* Ba3Pt4Al2 in P-62m, #189: vdW-DF3-opt2 net magnetic moment 0.00 μB/atom
* KYSnS4 in P2_1/c, #14: HSEsol calculated least direct gap 2.00 eV, calculated band gap with spin-orbit coupling 1.99 eV, density 3.81 g/cm³, energy above competing phases 46 meV/atom
* CaTiWFeCoAs3 in P3m1, #156: r2SCAN density 7.38 g/cm³, cohesive energy 4.73 eV/atom
* NpWO6 in P4/nmm, #129: derived from Berry phases for the Born charges (r2SCAN+U) largest principal Born charge of W 5.29 e
* thortveitite-type In2Si2O7, temperature: 300: r2SCAN lattice thermal conductivity in its best direction at 300 K by the Boltzmann equation in r2SCAN 10.94 W/(m K), mean lattice thermal conductivity with one isotope of each element at 300 K by the Boltzmann equation in r2SCAN 9.39 W/(m K), share of the heat-carrying phonons' scattering that is by four-phonon collisions at 300 K by the Boltzmann equation in r2SCAN 10.9 %, free path beyond which half of the heat is carried at 300 K by the Boltzmann equation in r2SCAN 57.0 nm, lattice thermal conductivity along a at 300 K by the Boltzmann equation in r2SCAN 9.11 W/(m K), lattice thermal conductivity along b at 300 K by the Boltzmann equation in r2SCAN 8.12 W/(m K)
* NaSbS2 in R-3m, #166: r2SCAN net magnetic moment 0.00 μB/atom
* PF3 in Cm, #8: HSE06+D3 calculated band gap 7.34 eV
* AcAs in Fm-3m, #225, temperature: 600, bands: hse06, carriers: electrons, doping: 19: AMSET without the carriers' screening of phonons (r2SCAN's bands fitted to HSE06's, with spin-orbit coupling) Seebeck coefficient with 10¹⁹ electrons per cm³ at 600 K by AMSET -266 μV/K, peak power factor with electrons at 600 K by AMSET 18.9 μW/(cm K²), peak power factor with electrons at 600 K by AMSET along the best axis 18.9 μW/(cm K²), ratio of the best axis's peak power factor with electrons at 600 K by AMSET to the worst axis's at that doping 1.0, peak figure of merit with electrons at 600 K for an assumed lattice 0.65
* NiTi2O5 in C2/c, #15: r2SCAN, with HSE06's ε∞ static dielectric constant 31.0
* Sr3SnO4 in I-43m, #217, (100)-oriented surface: r2SCAN surface energy 0.59 J/m2
* RbTeO3 in C2/c, #15, (31-2)-oriented surface: r2SCAN surface energy 0.33 J/m2
* Be2PH in I-42d, #122: HISS calculated band gap by HISS 0.00 eV
* BaNbVO6 in Pmc2_1, #26: r2SCAN+rVV10 net magnetic moment 0.00 μB/atom
* Pd3Au4 in C2/m: r2SCAN net magnetic moment 0.00 μB/atom
* HgGaAlGeAs4 in P-421m: r2SCAN bulk modulus 68 GPa
* LiRh3Ge6 in P-3m1, #164, (10-11)-oriented surface: r2SCAN surface energy 0.72 J/m2
* Na4ScAs in P4/nmm, (110) surface: r2SCAN work function 2.92 eV
* MoCr2C in Cmcm, #63: r2SCAN phonon-limited resistivity at 300 K along the best direction in r2SCAN, with any correction for spin-orbit coupling 31.66 μΩ cm
* MnGeO4 in P2/c, #13: r2SCAN free path beyond which half of the heat is carried at 300 K by the Boltzmann equation in r2SCAN 97.2 nm, share of the heat-carrying phonons' scattering that is by four-phonon collisions at 300 K by the Boltzmann equation in r2SCAN 1.8 %, ratio of the lattice thermal conductivity to the linear expansion at 300 K in r2SCAN 5.39 MW/m
* GaSi3C3N in Pm, #6: r2SCAN density 4.03 g/cm³, energy above competing phases 48 meV/atom, cohesive energy 5.96 eV/atom
* RuS in P6_3/mmc, #194: r2SCAN formation energy -0.20 eV/atom
* Ag6Al7O12 in C2/m, #12: r2SCAN volume 11.0 Å³/atom
* Sc2MoB5 in Cmcm, #63: r2SCAN, harmonic lowest optical phonon at Γ (negative if imaginary) by r2SCAN 126 cm⁻¹, highest phonon at Γ without the LO shift by r2SCAN 819 cm⁻¹, lowest phonon among the waves that double the cell (negative if imaginary) by r2SCAN -31 cm⁻¹, most imaginary phonon (negative, or 0 if there is none) by r2SCAN -31 cm⁻¹, top of the phonon spectrum by r2SCAN 821 cm⁻¹
* Tm4B6O15 in C2/c, #15: r2SCAN volume 9.2 Å³/atom
* Fe2O3 in C2/m, #12: HSE06 formation energy -1.73 eV/atom; vs experiment: Fe2O3 (R-3c): formation enthalpy = -825 kJ/mol, or -1.71 eV/atom (dehydrated at 400 C)
* Sb2S3 in R-3m, #166: HSE06 assured density-of-states mass of the electrons in HSE06 0.34 mₑ, least vertical distance from the electrons' band to the next, near its edge, in HSE06, up to 5 eV 0.92 eV, mean electron mass within the layers in HSE06 0.18 mₑ
* Zn3ZrTi2N6 in P31m, #157, gap: HSE06, wavelength: 589, thickness: 500: r2SCAN with independent particles and HSE06's gap, at long wavelengths long-wave refractive index by independent particles 2.88, long-wave birefringence by independent particles 0.244
* Al10As4S9 in R3, #146: r2SCAN+rVV10 bulk modulus 47 GPa
* C15 CuBe2, spin-orbit: if heavy: r2SCAN with the coupling to phonons Sommerfeld coefficient γ in r2SCAN, with any correction for spin-orbit coupling 1.15 mJ/(mol K²)
* YAsO3 in C2/c, #15: r2SCAN+rVV10 formation energy -2.70 eV/atom
* Os12GeSi11 in P3, #143: r2SCAN net magnetic moment 0.00 μB/atom
* Li3MgUO4N in Cm, #8: r2SCAN highest vibration at Γ, without the longitudinal shift 678 cm⁻¹, share of the strongest infrared line in the strength of all 39 %, strength of the strongest infrared line 4243 km/mol per formula unit, strength per volume of all the infrared lines 106.08 km/mol per Å³, frequency of the strongest infrared line 553 cm⁻¹